{"formula": "the gas-phase reaction HfCp2Cl2 + Si(NH2)4 → Hf(NH2)Cp2Cl + SiCl(NH2)3", "case": "second reactant: a molecular model of an amino group; surface modeled: silicon nitride", "xc": "transition-state theory with Eckart tunneling on PW6B95-D3(BJ)//ωB97X-D3(BJ)", "remark": "not checked against measurements; part of the path wasn't followed, so the barrier may be higher", "log10 of the rate constant in cm³ molecule⁻¹ s⁻¹ (100 °C, high-pressure limit)": -27.1, "log10 of the rate constant in cm³ molecule⁻¹ s⁻¹ (200 °C, high-pressure limit)": -24.7, "log10 of the rate constant in cm³ molecule⁻¹ s⁻¹ (300 °C, high-pressure limit)": -23.1, "log10 of the rate constant in cm³ molecule⁻¹ s⁻¹ (400 °C, high-pressure limit)": -21.9}
{"formula": "exchange reaction MoO(CH3)3Cl(g) + Al(CH3)3(g) → MoO(CH3)4(g) + Al(CH3)2Cl(g)", "xc": "transition-state theory with Eckart tunneling on PW6B95-D3(BJ)//ωB97X-D3(BJ)", "remark": "not checked against measurements; a lower saddle may exist; overstated, as the saddle lies below the reactants", "log10 of the rate constant in cm³ molecule⁻¹ s⁻¹ (100 °C, high-pressure limit)": -12.1, "log10 of the rate constant in cm³ molecule⁻¹ s⁻¹ (200 °C, high-pressure limit)": -12.8, "log10 of the rate constant in cm³ molecule⁻¹ s⁻¹ (300 °C, high-pressure limit)": -13.2, "log10 of the rate constant in cm³ molecule⁻¹ s⁻¹ (400 °C, high-pressure limit)": -13.5}
{"formula": "gas-phase silylation reaction Al(N(CH3)2)3 + Si2H6 → Al(N(CH3)2)2(SiH3) + SiH3N(CH3)2", "xc": "transition-state theory with Eckart tunneling on PBE0-D3(BJ)//ωB97X-D3(BJ)", "remark": "not checked against measurements", "log10 of the rate constant in cm³ molecule⁻¹ s⁻¹ (100 °C, high-pressure limit)": -21.0, "log10 of the rate constant in cm³ molecule⁻¹ s⁻¹ (200 °C, high-pressure limit)": -19.8, "log10 of the rate constant in cm³ molecule⁻¹ s⁻¹ (300 °C, high-pressure limit)": -18.9, "log10 of the rate constant in cm³ molecule⁻¹ s⁻¹ (400 °C, high-pressure limit)": -18.3}
{"formula": "the gas-phase protolysis Ta(NH2)I4 + NH3 → Ta(NH2)2I3 + HI", "xc": "transition-state theory with Eckart tunneling on r2SCAN-D4//ωB97X-D3(BJ)", "remark": "the same calculation in ωB97M-V missed its lab check on rates", "log10 of the rate constant in cm³ molecule⁻¹ s⁻¹ (100 °C, high-pressure limit)": -14.8, "log10 of the rate constant in cm³ molecule⁻¹ s⁻¹ (200 °C, high-pressure limit)": -14.6, "log10 of the rate constant in cm³ molecule⁻¹ s⁻¹ (300 °C, high-pressure limit)": -14.4, "log10 of the rate constant in cm³ molecule⁻¹ s⁻¹ (400 °C, high-pressure limit)": -14.2}
{"formula": "Si(OCH3)3(OH) + H2O → Si(OCH3)2(OH)2 + CH3OH (gas-phase protonolysis)", "xc": "transition-state theory with Eckart tunneling on CCSD(T)//ωB97X-D3(BJ)", "remark": "the same calculation in ωB97M-V missed its lab check on rates", "log10 of the rate constant in cm³ molecule⁻¹ s⁻¹ (100 °C, high-pressure limit)": -27.6, "log10 of the rate constant in cm³ molecule⁻¹ s⁻¹ (200 °C, high-pressure limit)": -24.9, "log10 of the rate constant in cm³ molecule⁻¹ s⁻¹ (300 °C, high-pressure limit)": -23.1, "log10 of the rate constant in cm³ molecule⁻¹ s⁻¹ (400 °C, high-pressure limit)": -21.8}
{"formula": "gas-phase abstraction Rh(CH3NC(CH3)NCH3)(CO)2 + O → Rh(CH3NC(CH2)NCH3)(CO)2 + OH", "case": "Me-amd: N,N'-dimethylacetamidinate", "xc": "transition-state theory with Eckart tunneling on ωB97M-V//ωB97X-D3(BJ)", "remark": "not checked against measurements; overstated, as the saddle lies below the reactants", "log10 of the rate constant in cm³ molecule⁻¹ s⁻¹ (100 °C, high-pressure limit)": -10.6, "log10 of the rate constant in cm³ molecule⁻¹ s⁻¹ (200 °C, high-pressure limit)": -11.1, "log10 of the rate constant in cm³ molecule⁻¹ s⁻¹ (300 °C, high-pressure limit)": -11.5, "log10 of the rate constant in cm³ molecule⁻¹ s⁻¹ (400 °C, high-pressure limit)": -11.7}
{"formula": "the gas-phase protolysis SiHBr3 + H2 → SiH2Br2 + HBr", "xc": "transition-state theory with Eckart tunneling on CCSD(T)//ωB97X-D3(BJ)", "remark": "the same calculation in ωB97M-V missed its lab check on rates; its basis overbinds saddles with such heavy atoms, so the barrier is probably too low", "log10 of the rate constant in cm³ molecule⁻¹ s⁻¹ (100 °C, high-pressure limit)": -44.1, "log10 of the rate constant in cm³ molecule⁻¹ s⁻¹ (200 °C, high-pressure limit)": -37.2, "log10 of the rate constant in cm³ molecule⁻¹ s⁻¹ (300 °C, high-pressure limit)": -32.7, "log10 of the rate constant in cm³ molecule⁻¹ s⁻¹ (400 °C, high-pressure limit)": -29.5}
{"formula": "gas-phase ligand exchange Rh(EtCp)(chd) + AlCl3 → Rh(chd)Cl + Al(EtCp)Cl2", "case": "chd: 1,3-cyclohexadiene", "xc": "transition-state theory with Eckart tunneling on ωB97M-V//ωB97X-D3(BJ)", "remark": "not checked against measurements; in ωB97M-V at 300 °C it's limited by the products' separation, so only an upper bound; overstated, as the saddle lies below the reactants", "log10 of the rate constant in cm³ molecule⁻¹ s⁻¹ (100 °C, high-pressure limit)": -27.6, "log10 of the rate constant in cm³ molecule⁻¹ s⁻¹ (200 °C, high-pressure limit)": -23.5, "log10 of the rate constant in cm³ molecule⁻¹ s⁻¹ (300 °C, high-pressure limit)": -20.8, "log10 of the rate constant in cm³ molecule⁻¹ s⁻¹ (400 °C, high-pressure limit)": -19.0}
{"formula": "gas-phase ligand exchange WH2Cp2 + SiH3N(CH3)2 → WH(N(CH3)2)Cp2 + SiH4", "xc": "transition-state theory with Eckart tunneling on ωB97M-V//ωB97X-D3(BJ)", "remark": "not checked against measurements; part of the path wasn't followed, so the barrier may be higher", "log10 of the rate constant in cm³ molecule⁻¹ s⁻¹ (100 °C, high-pressure limit)": -50.3, "log10 of the rate constant in cm³ molecule⁻¹ s⁻¹ (200 °C, high-pressure limit)": -43.1, "log10 of the rate constant in cm³ molecule⁻¹ s⁻¹ (300 °C, high-pressure limit)": -38.4, "log10 of the rate constant in cm³ molecule⁻¹ s⁻¹ (400 °C, high-pressure limit)": -35.1}
{"formula": "gas-phase silylation Ir(hfac)(CO)2 + Si2H6 → Ir(SiH3)(CO)2 + SiH3OC(CF3)(CHC(CF3)(O))", "case": "hfac: hexafluoroacetylacetonate", "xc": "transition-state theory with Eckart tunneling on PW6B95-D3(BJ)//ωB97X-D3(BJ)", "remark": "not checked against measurements", "log10 of the rate constant in cm³ molecule⁻¹ s⁻¹ (100 °C, high-pressure limit)": -25.4, "log10 of the rate constant in cm³ molecule⁻¹ s⁻¹ (200 °C, high-pressure limit)": -23.2, "log10 of the rate constant in cm³ molecule⁻¹ s⁻¹ (300 °C, high-pressure limit)": -21.7, "log10 of the rate constant in cm³ molecule⁻¹ s⁻¹ (400 °C, high-pressure limit)": -20.7}
{"formula": "abstraction reaction GeH4 + O → GeH3 + OH in the gas phase", "xc": "transition-state theory with Eckart tunneling on ωB97M-V//ωB97X-D3(BJ)", "log10 of the rate constant in cm³ molecule⁻¹ s⁻¹ (100 °C, high-pressure limit)": -10.6, "log10 of the rate constant in cm³ molecule⁻¹ s⁻¹ (200 °C, high-pressure limit)": -10.5, "log10 of the rate constant in cm³ molecule⁻¹ s⁻¹ (300 °C, high-pressure limit)": -10.5, "log10 of the rate constant in cm³ molecule⁻¹ s⁻¹ (400 °C, high-pressure limit)": -10.4}
{"formula": "gas-phase addition Mo((CH3)3CN)2Cl2 + NH3 → Mo((CH3)3CNH)((CH3)3CN)(NH2)Cl2", "xc": "transition-state theory with Eckart tunneling on PW6B95-D3(BJ)//ωB97X-D3(BJ)", "remark": "not checked against measurements; may be far slower at low pressure", "log10 of the rate constant in cm³ molecule⁻¹ s⁻¹ (100 °C, high-pressure limit)": -25.8, "log10 of the rate constant in cm³ molecule⁻¹ s⁻¹ (200 °C, high-pressure limit)": -23.5, "log10 of the rate constant in cm³ molecule⁻¹ s⁻¹ (300 °C, high-pressure limit)": -21.9, "log10 of the rate constant in cm³ molecule⁻¹ s⁻¹ (400 °C, high-pressure limit)": -20.7}
{"formula": "exchange reaction SiHF3(g) + AlH3(g) → SiH2F2(g) + AlH2F(g)", "xc": "transition-state theory with Eckart tunneling on PW6B95-D3(BJ)//ωB97X-D3(BJ)", "remark": "not checked against measurements; overstated, as the saddle lies below the reactants", "log10 of the rate constant in cm³ molecule⁻¹ s⁻¹ (100 °C, high-pressure limit)": -12.7, "log10 of the rate constant in cm³ molecule⁻¹ s⁻¹ (200 °C, high-pressure limit)": -12.8, "log10 of the rate constant in cm³ molecule⁻¹ s⁻¹ (300 °C, high-pressure limit)": -12.9, "log10 of the rate constant in cm³ molecule⁻¹ s⁻¹ (400 °C, high-pressure limit)": -12.9}
{"formula": "gas-phase silylation Cu(hfac)(cod) + SiH4 → Cu(SiH3)(cod) + Hhfac", "case": "Hhfac: hexafluoroacetylacetone (enol), cod: 1,5-cyclooctadiene, hfac: hexafluoroacetylacetonate", "xc": "transition-state theory with Eckart tunneling on ωB97M-V//ωB97X-D3(BJ)", "remark": "not checked against measurements", "log10 of the rate constant in cm³ molecule⁻¹ s⁻¹ (100 °C, high-pressure limit)": -30.8, "log10 of the rate constant in cm³ molecule⁻¹ s⁻¹ (200 °C, high-pressure limit)": -27.1, "log10 of the rate constant in cm³ molecule⁻¹ s⁻¹ (300 °C, high-pressure limit)": -24.6, "log10 of the rate constant in cm³ molecule⁻¹ s⁻¹ (400 °C, high-pressure limit)": -22.9}
{"formula": "the gas-phase ligand exchange WH(O)F3 + BH3 → WH2(O)F2 + BH2F", "xc": "transition-state theory with Eckart tunneling on PBE0-D3(BJ)//ωB97X-D3(BJ)", "remark": "not checked against measurements; in ωB97M-V at 300 °C it's limited by collisions, so only an upper bound; overstated, as the saddle lies below the reactants", "log10 of the rate constant in cm³ molecule⁻¹ s⁻¹ (100 °C, high-pressure limit)": -9.2, "log10 of the rate constant in cm³ molecule⁻¹ s⁻¹ (200 °C, high-pressure limit)": -9.2, "log10 of the rate constant in cm³ molecule⁻¹ s⁻¹ (300 °C, high-pressure limit)": -9.2, "log10 of the rate constant in cm³ molecule⁻¹ s⁻¹ (400 °C, high-pressure limit)": -9.4}
{"formula": "SnH2Cl2 + H2 → SnH3Cl + HCl (gas-phase protonolysis)", "xc": "transition-state theory with Eckart tunneling on CCSD(T)//ωB97X-D3(BJ)", "remark": "the same calculation in ωB97M-V missed its lab check on rates; its basis overbinds saddles with such heavy atoms, so the barrier is probably too low", "log10 of the rate constant in cm³ molecule⁻¹ s⁻¹ (100 °C, high-pressure limit)": -37.1, "log10 of the rate constant in cm³ molecule⁻¹ s⁻¹ (200 °C, high-pressure limit)": -31.7, "log10 of the rate constant in cm³ molecule⁻¹ s⁻¹ (300 °C, high-pressure limit)": -28.2, "log10 of the rate constant in cm³ molecule⁻¹ s⁻¹ (400 °C, high-pressure limit)": -25.8}